Calculated properties

We ran optB88-vdW on rev-vdW-DF2 geometries on an ordered monolayer of the carboxylic acid C19H38O2 (R-COOH → RCOO* + ½ H2, R = octadecyl) on bare (0001)-oriented rhenium surface (remark: this kind of calculation missed its lab check) and found that its packing density with the lowest energy per molecule (out of 3.81, 4.36 and 5.08) is 4.36 molecules/nm².

When a Ga atom (bonded to 1 O at 1.91 Å and 3 N at 1.93 to 1.94 Å; bonded to the added O; 1.7 Å into the GaN from the interface at the N face (000-1) of GaN) at an N dangling bond (backed by three Ga) with O in place of the N (charge 0; 1.2 Å into the GaN from the interface at the N face (000-1) of GaN) in a stack of Al₂O₃/GaN(0001) stack is calculated with PBEsol ΔSCF on HSE06 geometries (remark: atoms' shifts narrowly missed their lab check; one small model of the interface; the glass has partly ordered), the core-level Ga 2p binding-energy shift (relative to the mean line inside the GaN without the defect) is 0.38 eV, the initial-state part of the Ga 2p shift (relative to the mean line inside the GaN without the defect) is 0.19 eV and the final-state (screening) part of the Ga 2p shift (relative to the mean line inside the GaN without the defect) is 0.19 eV.

We ran r2SCAN meta-GGA on Ruᵢ migration in titanium (space group #194) and found that its magnetic moment of Ru (at the transition state) is 0 μB, its relaxation volume (at the transition state) is 15.3 Å³ and its shortest Ru-Ti distance (at the transition state) is 2.34 Å.

We ran ωB97M-V/SMD//B3LYP-D4 on Al–N bond cleavage in Al(NH₂)₂(NH₃)-NHAl(NH₂)₂(NH₃) (a cluster model of AlN) by HCl in aqueous solution (extra explicit H2O: 3, etchant: 1 mol/L, preassociated, pathway: direct, no adduct) (remark: this method missed its lab check; the metal has fewer neighbors than in many solids, so may react far more easily than its film; the metal may hold too few waters; ωB97M-V's barriers on metals are below measured ones; forms with a further bridge, which can be much lower, were left out) and found that its Gibbs energy barrier at 25 °C (largest rise from the reactants or any minimum reached first) is 101.1 kJ/mol and its log10 of the Eyring rate per bond in s⁻¹ (25 °C, 1 mol/L of preassociated etchant) is -4.9.